Simulation summary

formula; case; method; remark; min. d(Mo–Rh), adsorbate Mo to surface Rh [Å]
MoO2Cl2 adsorbed on bare Rh(111); coverage 1.01 per nm², intact; vdW-DF2; at best metastable, as a reacted form is lower in r2SCAN+rVV10; 2.77